In6Ni4Y [I-42m] by DFT (r2SCAN) → shear modulus G 56 GPa, Young's modulus of elasticity 142 GPa